DFT results

crystal	symmetry	theory	theoretical density [g/cm³]	energy relative to competing phases [meV atom⁻¹]	cohesive energy (E_coh) [eV/atom]
ZnBaSe₂	Cmc2₁	DFT (r2SCAN)	5.31	42	3.72